DFT results

| Compound | Space group | System | Functional | Result |
|---|---|---|---|---|
| Co2 Cu1 Si2 | P4/mbm | tin replacing silicon, 1 out of 12 | DFT (LDA) | density of states within about 0.4 eV of the Fermi level 0.362 states/eV per atom |
| Ca4PtBiO | I4mm | - | DFT-r2SCAN | density of states within about 0.4 eV of the Fermi level 0.311 states/eV per atom |
| Ni3 Pd1 Se6 | R3 | neutral selenium vacancy (site 2 of 2), 30-atom supercell | r2SCAN+rVV10 | density of states within about 0.4 eV of the Fermi level 0.587 states/eV per atom |
| Ag1 Ca2 | P-62m | - | rMS-RPBEl | density of states within about 0.4 eV of the Fermi level 0.675 states/eV per atom |
| Au2 Ba5 Ga1 | I4/mcm | - | BEEF-vdW | density of states within about 0.4 eV of the Fermi level 1.081 states/eV per atom |
| A15 V<sub>3</sub>Au | - | - | DFT-PBEsol | density of states within about 0.4 eV of the Fermi level 1.411 states/eV per atom |
| Co1 Ta2 V3 | R-3m | titanium replacing vanadium, 1 out of 12 | MS-B86bl | density of states within about 0.4 eV of the Fermi level 1.036 states/eV per atom |
| Pd9 Ti1 Y2 | P4/mmm | - | MS-PBEl | density of states within about 0.4 eV of the Fermi level 0.545 states/eV per atom |
| Ag1 Al1 Au4 Mg2 | R-3m | - | DFT-HSE06 | density of states within about 0.4 eV of the Fermi level 0.221 states/eV per atom |
| Hf1 In1 Pd2 | P4/mmm | - | WC | density of states within about 0.4 eV of the Fermi level 0.501 states/eV per atom |
| In2 Zn1 Zr3 | P4/mmm | neutral zinc vacancy, 24-atom supercell | DFT-r2SCAN | density of states within about 0.4 eV of the Fermi level 0.709 states/eV per atom |
| Co6 Ge5 Mn6 W1 | Cm | dopants close together | DFT-HSE06 | density of states within about 0.4 eV of the Fermi level 0.294 states/eV per atom; spin polarisation near the Fermi level -15.56 %; net spin moment of the cell 53.81 μB; largest spin moment on one atom 3.794 μB |
| aluminium diboride | P6/mmm | palladium replacing aluminum, 1 out of 24 | DFT-HSE06 | density of states within about 0.4 eV of the Fermi level 0.115 states/eV per atom |
| Co2 Ti1 V13 | Cm | pair in the far arrangement | DFT (LDA) | density of states within about 0.4 eV of the Fermi level 1.368 states/eV per atom |
| In1 Ir2 O7 Y1 | Imma | - | DFT-HSE06 | density of states within about 0.4 eV of the Fermi level 0.142 states/eV per atom; energy of mixing from Y2Ir2O7 and In2Ir2O7 in the Fd-3m structure -29.98 meV/atom |
| Ag1 Pt4 | C2/m | - | DFT-r2SCAN | density of states within about 0.4 eV of the Fermi level 1.132 states/eV per atom; shear modulus (Hill average) 57.96 GPa; Young's modulus (Hill average) 160.3 GPa; Poisson's ratio (Hill average) 0.383; longitudinal speed of sound in a polycrystal 4.020 km/s; transverse speed of sound in a polycrystal 1.749 km/s |
| Ir5 Ti6 W1 | Cmmm | - | r2SCAN+SOC | density of states within about 0.4 eV of the Fermi level 0.823 states/eV per atom |
| Au1 Bi1 In4 Ni6 | P-6m2 | cadmium replacing indium (site 2 of 3), 1 out of 12 | BEEF-vdW | density of states within about 0.4 eV of the Fermi level 0.650 states/eV per atom |
| B2 PdAl | Pm-3m | Pt substituting for Pd, 1 in 16 | DFT-PBEsol | density of states within about 0.4 eV of the Fermi level 0.337 states/eV per atom |
| Fe8 Mg1 Ta3 | Cm | neutral iron vacancy (site 2 of 4), 36-atom supercell | DFT-r2SCAN | density of states within about 0.4 eV of the Fermi level 0.666 states/eV per atom; spin polarisation near the Fermi level 0.02 %; net spin moment of the cell 41.76 μB; largest spin moment on one atom 2.412 μB |
| Pt3 Se10 Sn1 Zr1 | P3m1 | neutral platinum vacancy (site 2 of 3), 45-atom supercell | HSE06+D3(BJ) | density of states within about 0.4 eV of the Fermi level 0.227 states/eV per atom |
| Cu1 S4 Sn2 | I4<sub>1</sub>/amd | silver replacing copper, 1 out of 4 | DFT-PBEsol | density of states within about 0.4 eV of the Fermi level 0.389 states/eV per atom |
| Ga1 Mg1 Zn1 | P-6m2 | lithium replacing zinc, 1 out of 12 | DFT-PBEsol | density of states within about 0.4 eV of the Fermi level 0.297 states/eV per atom |
| Ge1 In1 La3 | Fmmm | silicon replacing indium, 1 out of 6 | DFT-HSE06 | density of states within about 0.4 eV of the Fermi level 0.647 states/eV per atom |